Calculated properties

antipolar orthorhombic (Pbca) HfO2 with Er on 12.5% of the cation sites and compensating vacancies on 3.12% of the O sites, stress-free, one quasi-random Hf28Er4O62 cell | r2SCAN+rVV10 | effective coordination number (ECN) of Er 6.7 | average first-shell bond length of Er 2.273 Å | effective coordination number (ECN) of Hf 6.6 | average first-shell bond length of Hf 2.125 Å | effective coordination number (ECN) of O 3.4 | average first-shell bond length of O 2.136 Å
antipolar orthorhombic Pbca ZrO$_{2}$ with an erbium cation fraction of 18.8% and a compensating oxygen-vacancy concentration of 4.69% of O sites, unstressed, disorder represented by a single Zr$_{26}$Er$_{6}$O$_{61}$ quasirandom cell | r2SCAN+rVV10 (remark: the antipolar phase is strongly distorted; a more distorted form of the stress-free antipolar phase is lower) | effective coordination number (ECN) of Er 6.8 | average first-shell bond length of Er 2.287 Å | effective coordination number (ECN) of Zr 6.6 | average first-shell bond length of Zr 2.142 Å | effective coordination number (ECN) of O 3.4 | average first-shell bond length of O 2.162 Å
anatase TiO2 with 2 Er for Ti and 1 O vacancy in 8 formula units, lowest arrangement found, stress-free, space group P1 | r2SCAN+rVV10 (remark: not checked against measurements; the anatase cell is probably only metastable; the anatase cell is partly reconstructed) | ECN of Er 6.4 | maximum Er displacement from the ideal position 1.06 Å | maximum O displacement from the ideal position 1.57 Å